DFT results

Compound	Space group	Case	Method	Remark	Result
Ag1 Pd6 Sb1	#123	Li substitutional on Ag (Li_Ag), 1/4 substitution	r²SCAN+SOC	-	density of states within about 0.4 eV of the Fermi level 0.722 states/eV per atom
Cu3 Ir1 Mg2	#166	neutral B in an interstitial position (Bᵢ), 24-atom supercell	rSCAN	-	density of states within about 0.4 eV of the Fermi level 0.327 states/eV per atom
Ti2Co3Al3	P4mm	Pb substituting for Al (12-fold site), 1 in 12	PBEsol	-	density of states within about 0.4 eV of the Fermi level 0.651 states/eV per atom
Cu5 Pt7	#5	Au substitutional on Pt (Au_Pt) (site 3 of 5), 1/21 substitution	r²SCAN+rVV10	-	density of states within about 0.4 eV of the Fermi level 0.822 states/eV per atom
β-MoB2	R-3m	Pt substituting for Mo, 1 in 8	HSE06	-	density of states within about 0.4 eV of the Fermi level 0.287 states/eV per atom
δ-Pd₂Al₃	-	Pb substitutional on Pd (Pb_Pd), with 3.57% lead	r²SCAN+rVV10+SOC	-	density of states within about 0.4 eV of the Fermi level 0.207 states/eV per atom
Mo1 N1	#194	Lu substitutional on Mo (Lu_Mo) (site 1 of 2), with 25% lutetium	r²SCAN	doubtful: the average over energy may be far from the value at the Fermi level itself, and can even change the other way	density of states within about 0.4 eV of the Fermi level 0.341 states/eV per atom
Cd1 Sn1 Te2	#123	-	rMS-RPBEl	-	density of states within about 0.4 eV of the Fermi level 0.249 states/eV per atom
B2 La1 N1 Rh2	#139	neutral Rh vacancy defect (Vac_Rh), 30-atom supercell	SG4	-	density of states within about 0.4 eV of the Fermi level 0.256 states/eV per atom
Mg1 Mn1 Si1	#129	-	MGGAC	-	density of states within about 0.4 eV of the Fermi level 0.482 states/eV per atom; spin polarisation near the Fermi level -18.77 %; largest spin moment on one atom 2.584 μB
Ba4 Ni1	#43	-	HSE06	-	density of states within about 0.4 eV of the Fermi level 0.765 states/eV per atom
Nb1 Ru3 Ta5 W3	#6	neutral antisite Ta on the Ru sublattice (Ta_Ru) (site 3 of 3), 24-atom supercell	r²SCAN+D3(BJ)	-	density of states within about 0.4 eV of the Fermi level 0.434 states/eV per atom
Ga3 Rh2 Ru1	#164	neutral Rh vacancy defect (Vac_Rh) (site 3 of 3), 36-atom supercell	SOGGA11	-	density of states within about 0.4 eV of the Fermi level 0.316 states/eV per atom
TaPtSe2Te2	P-3m1	Bi substituting for Se, 1 in 8	rVV10	-	density of states within about 0.4 eV of the Fermi level 0.467 states/eV per atom
Co3 Mo2 Rh3	#187	-	PBEsol	-	density of states within about 0.4 eV of the Fermi level 0.836 states/eV per atom; spin polarisation near the Fermi level -0.89 %; largest spin moment on one atom 0.578 μB
C1 Co1 La2 Pd1	#123	neutral antisite Pd on the Co sublattice (Pd_Co), 30-atom supercell	r²SCAN	-	density of states within about 0.4 eV of the Fermi level 0.480 states/eV per atom
As2 Ni7 Ta1	#139	neutral Ta vacancy defect (Vac_Ta), 50-atom supercell	HISS	-	density of states within about 0.4 eV of the Fermi level 0.305 states/eV per atom
C3 Si2 Ta1	#8	Hf substitutional on Ta (Hf_Ta) (site 2 of 2), 1/6 substitution	OFR2	-	density of states within about 0.4 eV of the Fermi level 0.236 states/eV per atom
Co2 Ge1 V1	#139	-	HSE12s	doubtful: this method may have relaxed the cell to another structure than the given one	density of states within about 0.4 eV of the Fermi level 0.232 states/eV per atom; spin polarisation near the Fermi level 6.38 %; largest spin moment on one atom 1.776 μB
As4 Au1 Cu3 Sr2	#115	Al substitutional on As (Al_As) (site 1 of 3), 1/16 substitution	r²SCAN	-	density of states within about 0.4 eV of the Fermi level 0.321 states/eV per atom
In2 Pt9 W1	#123	-	r²SCAN	-	density of states within about 0.4 eV of the Fermi level 0.485 states/eV per atom
TiV3Mo4Pd4	I4mm	-	r²SCAN+SOC	-	density of states within about 0.4 eV of the Fermi level 0.753 states/eV per atom; energy of mixing from VMoPd and TiMoPd in the P4/nmm structure -5.995 meV/atom
Ca2Rh3P	R-3m	neutral Ca vacancy, 24-atom cell	r²SCAN+SOC	-	density of states within about 0.4 eV of the Fermi level 0.491 states/eV per atom
Fe2 Mn1 Ni5 Pt2	#123	Cu substitutional on Ni (Cu_Ni) (next to 4 Fe, 4 Ni and 4 Pt), with 10% copper	r²SCAN	-	density of states within about 0.4 eV of the Fermi level 0.884 states/eV per atom; spin polarisation near the Fermi level -46.51 %; net spin moment of the cell 26.13 μB; largest spin moment on one atom 3.635 μB